When a H–vacancy defect pair (H_i–Vac_N) in BN (space group F-43m, #216) (charge +1, spin 1/2, about C3v symmetry, nucleus: B with 4 N at 1.55 to 1.56 Å, 3.51 Å from the atom with the most spin, mean of 3 alike) is calculated with DD-PBE0 on HSE06 geometries, the isotropic hyperfine parameter a for ¹¹B is 6.72 MHz, the axial part b of the boron-11 hyperfine tensor (where A∥ = a + 2b) is 1.00 MHz, the ¹¹B quadrupolar coupling constant C_Q is -0.08 MHz and the Voronoi spin population of the atom is 0.007 electrons.